Computed values

KBaInP2 in C2/m | r2SCAN+rVV10 | formation energy -0.80 eV/atom
Ni4Ga3Ge4 in R-3m, No. 166 | DFT-r2SCAN | formation energy -0.25 eV/atom
K2Si2O5 in Cmme, No. 67 | DFT-r2SCAN | formation energy -2.71 eV/atom; vs measured: K2Si2O5 (phase not stated): formation enthalpy -2508.7 kJ/mol (298 K)
LiH2AsO4 in Pna2_1, No. 33 | r2SCAN+D4 | formation energy -1.48 eV/atom